With DD-r²SCAN, we obtain for the H_i-Se_As associate in zinc-blende GaAs (most stable geometry for each charge state) (remark: the pair may not be bound) a minimum eigenvalue of the elastic dipole tensor P(q = +2), electron chemical potential at the VBM (positive for a defect that expands the host) of 6.9 eV, an intermediate principal value of the elastic dipole tensor (positive = expansive) for charge state +2, Fermi level at the VBM of 7.5 eV and a largest eigenvalue of the defect force-dipole tensor at charge +2, with the Fermi level at the valence band edge (positive when the defect expands the lattice) of 11.2 eV.

Calculations on the decomposition SiI3N(CH3)2* → N(CH3)2* + SiI3* on MoSi2(110) (tetragonal, Mo/Si-terminated) with harmonic transition-state theory on r²SCAN+rVV10//rev-vdW-DF2 (remark: the same calculation in rev-vdW-DF2 missed its lab check on barriers) yield a log10 k_fwd (s⁻¹) at 200 °C of 0.2, a log10 k_fwd (s⁻¹) at 300 °C of 2.4, a log10 k_fwd (s⁻¹) at 400 °C of 4.0, a log10 of the reverse reaction rate per site in s⁻¹ at unit coverages and 300 °C of -0.9 and a log₁₀ of the surface reaction probability per collision from the gas phase at 300 °C of 0.0.

Calculations on the reaction Si2H6* → 2 SiH3* on Ir(111) precovered with 2.5 Me-amd per nm² (1.61 nm² cell, Me-amd: N,N'-dimethylacetamidinate) with RPBE//rev-vdW-DF2 (remark: a bond is so stretched that an adsorbate may be little more than its pieces; the path may rise further; only an estimate, as no saddle converged) yield a reverse reaction barrier with respect to separately adsorbed products of 4.32 eV.

With r²SCAN ΔSCF, we obtain for an O atom (bonded to 4 Al at 1.79 to 2.27 Å; 3.5 Å from the defect's centre; 3.5 Å into the amorphous Al2O3 from the electrode's outer plane) at N on O's site (1.0 Å outside the electrode's outer plane) in a stack of Mo(110)/a-Al2O3/Mo(110) stack with 6.2 extra O atoms per nm² (remark: atoms' shifts narrowly missed their lab check; one small model of the interface; the stack has a lower, rebuilt form; includes a wider rearrangement of the stack; atoms move off their sites; the oxide's binding energies are probably too high) a Fermi-level-referenced O 1s binding energy (calibrated with one measured line) of 532.01 eV.

With r²SCAN molecular dynamics, we obtain for one impact of a neutral 25 eV Ar atom on a-HfO2 with OH at 6.7 per 100 Å² (projectile launched perpendicular to the surface, aimed to miss hydrogen 0.8 Å deep by 1.81 Å and oxygen 1.2 Å deep by 1.95 Å, 0 K substrate, depths taken from the highest host atom, negative above it) (remark: one trajectory, not a mean; a learned potential made the glass) a distance from the projectile to the nearest atom at 176.4 fs of 3.12 angstrom.

Calculations on a C atom (bonded to H and 2 C, and to Ta of the surface) of intact adsorbed pyridine on uncovered (110) face of tantalum (θ = 0.81 nm⁻²) with PBEsol ΔSCF on r²SCAN+rVV10 geometries (remark: not checked against measurements) yield a core-level C 1s binding-energy shift (relative to C bonded to H and 2 C in gaseous pyridine, 1.39 and 1.39 Å from its heavy neighbours, after adding the adsorbate-free surface's work function) of -1.30 eV.

With DD-PBE0, we obtain for O-site vacancy in 5:1 In:Ge amorphous oxide (cation atomic ratio) (23 sampled electron trap sites, EF at the CBM) (remark: a learned potential made the glass; not checked against measurements) a proportion of sites with a stable charge of +2 of 65 % and a proportion of sites with a stable charge of 0 of 35 %.

Calculations on polar orthorhombic HfO2 (space group 29) with cation-site Mg at 6.25% and compensating O vacancies on 3.12% of the O sublattice ((111) thin film, in-plane biaxial strain +2%, one Hf30Mg2O62 quasirandom supercell, homogeneous ferroelectric switching with the path passing through the tetragonal polymorph) with PBEsol (remark: not checked against measurements; the tetragonal structure is distorted) yield an energy barrier for polarization reversal of 32.4 meV per formula unit, an energy of the polarization-reversed state with respect to the starting state, for a fixed dopant arrangement of -4.8 meV per formula unit and a switched charge density along c divided by two (Ps) of 42.8 μC/cm².

Calculations on the point defect Nb_Al in Al3GaP4 (P-43m, No. 215) (atomically ordered alloy) with HSE06 (remark: less sure for a partly filled d or f shell) yield a (0/+) charge transition level above the VBM of 0.94 eV and a (0/+) charge transition level below the CBM of 1.37 eV.

With RPBE//rev-vdW-DF2, we obtain for the conversion of adsorbed AlH(CH3)2Cl and adsorbed NiCl into adsorbed Al(CH3)2Cl and adsorbed NiHCl on Al-terminated NiAl(100) (remark: this method puts whole depositions too far uphill; a bond is so stretched that an adsorbate may be little more than its pieces) a reaction energy with each species adsorbed separately of -0.30 eV.

With r²SCAN with a full core hole, we obtain for an O atom (neighbours Ga at 1.88 Å (which has 5 O), Ga at 1.92 Å (5 O), In at 2.06 Å (5 O)) in a-InGaO (In:Ga = 1:2) (pristine structure from quench run 8, 1 eV line broadening, absolute energy scale set by the measured peak of ZnO) (remark: such values missed their lab check; a learned potential made the glass) an O K-edge onset energy (σ = 0.25 Mb) of 532.36 eV, an E_centroid (O K-edge XAS, 528–548 eV) of 539.07 eV, an oxygen K-edge absorption peak energy (1st of 3 peaks) of 534.5 eV, a position of the 2nd of 3 oxygen K-edge absorption peaks of 537.2 eV and an E_peak (O K-edge absorption, peak 3 of 3) of 540.6 eV.

Calculations on the point defect Cd_Si in 4H-SiC (P6_3mc, No. 186) (4H polytype, charge +1, spin 3/2, on the hexagonal site of Si, about C3v symmetry, nucleus: C with 4 Si at 1.88 to 1.89 Å, 2.88 Å from the atom with the most spin, mean of 3 alike, the lower in isotropic coupling's size of 2 such) with r²SCAN on HSE06 geometries yield a site spin magnetisation (Voronoi-cell integration) of 0.046 electrons.

Calculations on the Zr_In-Zn_In associate in bixbyite In2O3 (Ia-3, No. 206) (charge +1, spin 1/2, on the In site with 6 O at a mean 2.19 Å and the In site with 6 O at a mean 2.19 Å, about C1 symmetry, nucleus: O with 4 In at 2.15 to 2.27 Å, 2.66 Å from the atom with the most spin) with r²SCAN on HSE06 geometries (remark: in a test radical the isotropic part was over 25% off the all-electron value) yield a ¹⁷O isotropic hyperfine coupling constant of -17.7 MHz and an electron–nuclear dipolar coupling constant T for ¹⁷O (A∥ = A_iso + 2T) of -19.4 MHz.

With rev-vdW-DF2//r²SCAN+rVV10, we obtain for the etch step CCl4(g) → CCl3 (near the surface, with no covalent bond to it) + Cl (on 2 Zr), where the CCl3 is held as a cation (CCl4 breaking its C-Cl bond) on unmodified (001) face of monoclinic-phase ZrO2 (in-plane supercell area: 1.07 nm2) (remark: not checked against measurements; the surface is metastable, as it has a lower form) an initial-state adsorption energy E_ads (negative values indicate binding) of -0.48 eV and a ΔE_rxn (separated reactants → product) of 0.06 eV.

With RPBE, we obtain for Ir_2 on clean NiSi(010) (space group Pnma, b shortest) (lowest-energy configuration found, surface reaction allowed) (remark: the same calculation in r2SCAN+rVV10 missed its lab check; may include a change of the surface itself; it reacts with the surface, and a lower structure may well be missing; the thin slab distorts; the surface is metastable, as it has a lower form) an energy gain per atom on clustering of isolated adatoms (positive if clustering is favourable) of 0.05 eV.

Calculations on an Bi atom occupying an Ta site in amorphous Ta75Si25 (site-averaged) with r2SCAN (remark: not checked against measurements; a learned potential made the glass) yield a substitutional formation energy referenced to bulk Bi and bulk Ta of 2.79 eV.

Calculations on Al_Ga + F near the interface of amorphous HfO2 on amorphous InGaZnO4 (2.9 Å from interface 1 on the amorphous InGaZnO4 side) with r2SCAN (remark: one site in one model; not checked against measurements) yield an energy required to remove the F atom to a free neutral atom at fixed defect charge +1 of 2.70 eV, an energy required to remove the F atom to a free neutral atom at fixed defect charge 0 of 2.68 eV and an Eb(F) at EF = EV of a-InGaZnO4 (vs. free F atom, Eb > 0 means bound) of 2.70 eV.

With HSE06-D3(BJ)//r²SCAN+rVV10, we obtain for the ligand transfer F* + B(OCH3)3 → OCH3* + BF(OCH3)2, which hands OCH3 to a top Ga atom (originally bonded to 3 F and 2 O) on F-terminated β-Ga2O3(010) (11.6 F/nm²) (in-plane supercell area: 1.37 nm2) (remark: not checked against measurements; the surface is metastable, as it has a lower form) an initial-state adsorption energy E_ads (negative values indicate binding) of -1.85 eV, an energy change of reaction, separated reactants to products after desorption of -0.20 eV, a reaction energy to the adsorbed products, referenced to the separated reactants, excluding desorption of -0.38 eV, a product desorption energy of 0.19 eV and a reaction energy ΔE = E(separated products) − E(separated reactants), lowest-energy surface structure found of -0.37 eV.

Calculations on the band of the antisymmetric N-H stretch of NH2 bonded to two Rh (2 modes per cell) at the reacting site after the step N2H4 → NH2* + NH2* (N2H4 dissociates at its N-N bond) on uncovered (111) face of rhodium (slab model with a cell area of 1.0 nm²) with r²SCAN+rVV10 (remark: the product may have lower forms) yield an average interatomic distance in the bonds that stretch of 1.017 angstrom and a Cartesian interatomic force constant along the bond of 39.6 eV/Å².

With ωB97M-V/SMD//B3LYP-D4, we obtain for the first transition state in the aqueous cleavage of the Si-Si bond of Si(OH)3-Si(SiH3)2GeH3 (a cluster model of SiGe) by OH⁻ (3 further explicit waters, etchant at 1 mol/L, associative path; at this point: Si-O forms and H transfer) a Wiberg index of the scissile Si–Si bond to the leaving group of 0.85, an intrinsic atomic orbital (IAO) charge on the Si center of 1.56 e, a leaving Si atom charge (IAO) of -0.22 e and a Si-O WBO (bond being formed) of 0.22.

With ωB97X-D3(BJ), we obtain for the transition state of the gas-phase ligand exchange RhCl3 + BBr3 → RhBrCl2 + BBr2Cl (singlet path, step 2 of 2) a r(Rh–Cl) of the scissile bond of 3.71 angstrom, a MBO of the Rh–Cl bond that breaks in the reaction of 0.03, a r(B–Br) of the scissile bond of 2.16 angstrom, a MBO of the B–Br bond that breaks in the reaction of 0.71, a r(Rh–Br) for the bond made in the reaction of 2.34 angstrom and a Rh-Br Mayer bond order (bond formed by the reaction) of 0.93.

With HSE06, we obtain for the Ca_Al-C_O associate in sapphire (Al2O3) (charge -1, spin 1, about C1 symmetry, nucleus: Ca with 5 O at 2.07 to 2.34 Å and 1 C at 2.34 Å, part of the defect, 2.34 Å from the atom with the most spin) (remark: the isotropic part lacks core polarization) a smallest principal ⁴³Ca hyperfine interaction constant by absolute value of -13.1 MHz, a ⁴³Ca hyperfine tensor eigenvalue of intermediate absolute value of -13.2 MHz and a principal ⁴³Ca hyperfine coupling largest in magnitude of -22.4 MHz.

With ωB97M-V//ωB97X-D3(BJ), we obtain for the gas-phase protolysis Co(Me-amd)2 + HI → Co(Me-amd)I + HMe-amd (HMe-amd: N,N'-dimethylacetamidine, Me-amd: N,N'-dimethylacetamidinate) (remark: this method missed its lab check on transition metals' reaction enthalpies) a H(products) − H(reactants) at 298 K of -54.2 kJ/mol, a ΔGr at 1 bar and 100 °C of -71.1 kJ/mol, a ΔGr at 1 bar and 200 °C of -76.2 kJ/mol, a ΔGr at 1 bar and 300 °C of -81.2 kJ/mol and a ΔGr at 1 bar and 400 °C of -86.3 kJ/mol.

Calculations on one H2 molecule in glassy LaAlO3 (lowest-energy interstitial site of one cell, centre 2.44 Å from the nearest pristine host atom, shortest contact with the host H···O 2.28 Å, static configuration) with r²SCAN+rVV10 (remark: a learned potential made the glass; a structure isn't fully relaxed) yield a Bader charge q_mol of the molecule of -0.03 e, a molecular bond length of 0.752 angstrom, a maximum displacement d_max of any glass atom of 0.11 angstrom and an E_strain (glass) of 0.03 eV.

Calculations on gaseous SiH2(NEt2)2 (name: bis(diethylamino)silane (BDEAS)) with G0W0@ωB97X-D3(BJ)//ωB97X-D3(BJ) yield a BE of occupied level 1 (levels counted from the highest, degeneracies grouped) of 8.1 eV, a BE of occupied level 2 (levels counted from the highest, degeneracies grouped) of 8.6 eV, a BE of occupied level 3 (levels counted from the highest, degeneracies grouped) of 11.6 eV, a BE of occupied level 4 (levels counted from the highest, degeneracies grouped) of 11.7 eV, a BE of occupied level 5 (levels counted from the highest, degeneracies grouped) of 12.3 eV and a BE of occupied level 6 (levels counted from the highest, degeneracies grouped) of 12.8 eV.

With RPBE on r²SCAN geometries, we obtain for the Ga recoil in GaN (P6_3mc, No. 186) (wurtzite, PKA bonded to 4 N, 192-atom supercell at 0 K, launched toward a bonded neighbor about 3° off that bond axis, 3° from the direction to a bonded neighbor, 108° from the c axis, impact parameter 0.1 Å with the N atom 1.9 Å ahead, single trajectory at a PKA energy of 27.1 eV) (remark: not checked against measurements) an excess potential energy ΔE_pot over the pristine lattice at the trajectory's highest-energy snapshot of 21.85 eV.

Calculations on thermal ALD of Ni2Al3 on Al-terminated Ni2Al3(10-11) from NiCp(NO), then AlH3(N(CH3)3) (doses: 10 Pa for 2 s then 100 Pa for 10 s, with 5 s purges) with a mean-field microkinetic model on rev-vdW-DF2 (worse than guessing on published processes) (remark: this model missed its lab check; growth from the precursor alone may be false; the model has no sink for the precursor's carbon, so any that stays limits growth; saturation is unsure, as dense layers rebuild the surface; the cycles deposit an excess of the co-reactant's metal, with solid Al2O3 favoured; the co-reactant alone keeps depositing its own metal) yield a net Al growth per cycle at 100 °C of 4800 atoms/nm², a net Ni growth per cycle at 100 °C of 0.00 atoms/nm², a net Al growth per cycle at 400 °C of 400000 atoms/nm² and a net Ni growth per cycle at 400 °C of 0.00 atoms/nm².

With r²SCAN+rVV10, we obtain for a neutral N atom on C's site in 2×1 reconstructed (001) surface of 3C-SiC covered with H (1.52 nm² simulation cell) (remark: this method missed its lab check) an E_seg(8→2) (negative = favourable) of 0.26 eV, a segregation energy from the eighth atomic layer to the fourth atomic layer (between the dimer rows) (negative if favourable) of 0.17 eV, a segregation energy from the eighth atomic layer to the fourth atomic layer (under a dimer row) (negative if favourable) of 0.16 eV and an energy change on moving the substituent from the eighth atomic layer to the sixth (negative if favourable) of 0.11 eV.

With LAK on r²SCAN geometries, we obtain for AlAs (F-43m) with Te on 3.12% of the As sites (6.8×10²⁰ cm⁻³) (periodic array of neutral dopants, at the undoped r2SCAN lattice, no spin-orbit coupling) (remark: not checked against measurements) a dopant scattering strength for electrons 0.00 eV from the band edge at scattering vector 1.11 Å⁻¹, as rms matrix element times cell volume of 71 eV Å³.

With ωB97X-D3(BJ), we obtain for the reactant complex of the gas-phase protolysis TaI5 + HN(CH3)2 → Ta(N(CH3)2)I4 + HI (singlet) a relative entropy at 298 K and 1 bar (vs. separated reactants) of -181.2 J/(mol K) and a Hirshfeld group charge Q of the atoms originating from the first reactant of -0.18 e.

With DD-PBE0, we obtain for interstitial Cl in amorphous Ga-Zn oxide (Ga:Zn = 2:1) (Fermi level at the conduction band minimum, against ½Cl2) (remark: a learned potential made the glass; not checked against measurements) a σ of the defect formation energy E^f over all sampled sites for q = -1 of 0.50 eV.

Calculations on the N2O* → NO* + N* step on ruthenium(0001) carrying 1.9 preadsorbed 1,3-cyclohexadiene (chd) molecules per nm² (1.59 nm² cell, chd: 1,3-cyclohexadiene) with optB88-vdW//rev-vdW-DF2 (remark: the same calculation in rev-vdW-DF2 missed its lab check on clean surfaces' barriers) yield an Ea from the adsorbed reactant of 0.14 eV, a reverse reaction barrier with respect to separately adsorbed products of 2.13 eV and an ETS relative to the gas-phase reactant of -1.39 eV.